crystal; space group; case; method; remark; result
orthorhombic Rh2Si(001) slab; #62; outer planes as cut: Rh/Rh/Si/Rh at depths of 0.0/1.0/1.3/2.0 Å, axes: 5.5 × 3.9 × 7.4 Å; RPBE//rev-vdW-DF2; not checked against measurements; surface energy γ (at mid-range chemical potentials) 2.24 J/m²
Co(0001) with adsorbed AlH2(N(CH3)3); -; -; rev-vdW-DF2; -; "minimum bond length from adsorbed-species aluminum to surface cobalt 2.30 angstrom; minimum bond length from adsorbed-species hydrogen to surface cobalt 1.61 angstrom; Al–N bond distance in the adsorbate 2.00 angstrom; C–N bond distance in the adsorbate 1.49 angstrom; Al–H bond distance in the adsorbate 1.82 angstrom"